[r2SCAN + SOC] orthorhombic PCl3 (phosphorus trichloride) (Pnma, No. 62): r2SCAN gap with the coupling = 4.04 eV
[DFT-r2SCAN] Ca3Cu2Au4 (C2/m): resistivity times mean free path along worst axis = 26.3 ×10⁻¹⁶ Ω m²
[DFT-r2SCAN] orthorhombic Sr6In5Al (Cmmm, No. 65): mean Bader charge (Sr) = 1.27 e, mean Bader charge (In) = -1.27 e, mean Bader charge (Al) = -1.27 e
[DFT-r2SCAN] hexagonal NdCuSi (P6_3/mmc, No. 194) (remark: metallic, and in good metals electrons carry most of the heat): electronic thermal conductivity by Wiedemann Franz at 300 K = 16 W/(m K), bulk over shear modulus = 1.81, longitudinal sound speed = 5.05 km/s, transverse sound speed = 2.85 km/s, mean sound speed = 3.17 km/s, Debye temperature = 346 K, minimum lattice thermal conductivity = 0.80 W/(m K)
[DFT-r2SCAN] BiPtScO6 (P42nm): elastic constant (C11) = 217 GPa, elastic constant (C12) = 173 GPa, elastic constant (C13) = 139 GPa, elastic constant (C33) = 393 GPa, elastic constant (C44) = 84.0 GPa, elastic constant (C66) = 180 GPa
[DFT-r2SCAN] tetragonal Hf2NbGa2 (P4/mbm, No. 127): field gradient Vzz (Hf) = -1.75 ×10²¹ V/m², field gradient's asymmetry (Hf) = 0.48, quadrupole coupling size (Hf) = 143 MHz, highest NQR line (Hf) = 29.9 MHz, field gradient Vzz (Nb) = 6.40 ×10²¹ V/m², field gradient's asymmetry (Nb) = 0.00
[r2SCAN shifted to the HSE06 gap] trigonal AgZnScCl6 (P-31c, No. 163): onset of direct absorption at 1 per μm = 4.50 eV, calculated onset above band gap = 0.07 eV, onset of direct absorption at 10 per μm = 4.74 eV, direct absorption at 589 nm = 0.00 per μm, efficiency of an ideal solar cell 0.5 μm thick by direct absorption = 0.0 %
[r2SCAN+rVV10] tetragonal RbCdCl2F (P4/mmm, No. 123): electron density of states mass = 0.34 m_e, effective density of conduction states at 300 K = 5e+18 per cm³, distance to the next conduction band = 3.22 eV, hole mass = 0.75 m_e, hole density of states mass = 2.0 m_e, effective density of valence states at 300 K = 7.1e+19 per cm³
[DFT-r2SCAN] tetragonal La2Ir3PtAl4 (P-4m2, No. 115): mean Bader basin volume (La) = 20.6 Å³, mean Bader basin volume (Ir) = 31.7 Å³, mean Bader basin volume (Pt) = 25.9 Å³, mean Bader basin volume (Al) = 6.9 Å³
[r2SCAN + SOC] RuTeSe (Fdd2): valence spin splitting = 10 meV, conduction spin splitting = 8 meV, conduction spin splitting coefficient α = 0.16 eV Å
[DFT-r2SCAN] VCoRu2 (P4/mmm): shear modulus = 130 GPa, Young's modulus = 335 GPa, Poisson ratio = 0.29, density = 10.2 g/cm³, hydrostatic bulk modulus = 262 GPa, universal anisotropy index = 1.0
[DFT-r2SCAN] monoclinic V4Ru5Ir (C2/m, No. 12): plasma frequency = 3.26 eV, rms Fermi velocity = 2.91 ×10⁵ m/s, resistivity times mean free path = 15.4 ×10⁻¹⁶ Ω m², lowest plasma frequency = 2.32 eV, highest plasma frequency = 3.73 eV, resistivity times mean free path along best axis = 12.2 ×10⁻¹⁶ Ω m²
[DFT-r2SCAN] hexagonal CaSi2 (calcium disilicide) (P6_3mc, No. 186): interband ε2 (3 eV) = 28, interband ε2 (5 eV) = 10
[DFT-HSE06] orthorhombic Y2FeSbO7 (Imma, No. 74): sizes of the largest moments within atomic spheres (Fe) = 4.06 μB
[DFT-r2SCAN] monoclinic V3S4 (trivanadium tetrasulfide) (C2/m, No. 12): mean Bader basin volume (V) = 9.7 Å³, mean Bader basin volume (S) = 21.8 Å³
[r2SCAN+U] trigonal BaMnSnF6 (P3, No. 143): mean Bader charge (Ba) = 1.74 e, mean Bader charge (Mn) = 1.63 e, mean Bader charge (Sn) = 1.61 e, mean Bader charge (F) = -0.83 e